| crystal | system | theory | remark | result |
|---|---|---|---|---|
| WSe2 | W primary knock-on atom (PKA), 2H polytype, bonded to 6 Se, 150-atom cell at 0 K, r2SCAN+rVV10 lattice, recoil about 3° off [10-10] and 65° from a bonded neighbour, impact parameter 1.5 Å to the W atom 2.9 Å ahead, single trajectory at 29.7 eV recoil energy | PBEsol on r²SCAN geometries | not checked against measurements | highest potential energy of any trajectory frame, referenced to the ideal crystal 23.66 eV |
| an extra Hf atom in amorphous Cu50Zr50 | relaxed from the largest voids, mean over sites | r2SCAN | this method missed its lab check; a learned potential made the glass; other atoms move most in some hops; single hops understate the barrier to diffusion | lowest barrier for a single hop 1.03 eV |
| regular Hf-O bond near the o-Hf0.5Zr0.5O2(100)/a-Al2O3 interface | 0.0 Å into the amorphous Al2O3 from interface 1, total charge 0, reaction: among the atoms of Hf-O + H2O, a step that breaks Al-O, Al-O, Al-O and O-H and forms Zr-O, Hf-O, Al-O, Al-O, Al-O and O-H | r2SCAN | one path at one site in one model; a more direct path may be much lower; not checked against measurements | activation barrier in the forward direction 1.14 eV; activation energy of the reverse reaction 1.06 eV |
| clean Al(111) | ordered monolayer of the amine C6H7N (R-NH2 → RNH2*, R = phenyl), molecules packed at 3.63 per nm², 1 to a cell | optB88-vdW on rev-vdW-DF2 geometries | this kind of calculation missed its lab check; such changes were mostly too negative; noisy by about 0.05 eV; a thicker slab binds a little more weakly | Φ_coated − Φ_uncoated -1.77 eV |